Calculated properties

Calculations on hole carriers in Bi1 Si1 Te3 (P3̄1m) with r2SCAN+SOC (remark: The undoped crystal's own electrons and holes change the coefficient by 10 μV/K or more up to 10¹⁹ per cm³ at 600 K and up to 10¹⁹ at 900 K, and the second set's often at heavier doping and lower temperature too. Those values, of which some even have their sign reversed, hang on the gap, and on giving electrons and holes the same relaxation time. r2SCAN usually makes a gap too narrow. HSE06 gives these bands a gap of 0.34 eV) yield a Seebeck coefficient at 300 K and a carrier concentration of 1e+18 cm⁻³ of 356 μV/K, a Seebeck coefficient at 300 K and a carrier concentration of 1e+19 cm⁻³ of 197 μV/K, a Seebeck coefficient at 300 K and a carrier concentration of 1e+20 cm⁻³ of 107 μV/K and a Seebeck coefficient at 300 K and a carrier concentration of 1e+21 cm⁻³ of 47 μV/K.